r²SCAN run on titanium ruthenium oxide TiRu2O6 (P21/c) finished: ΔHf = -1.87 eV/atom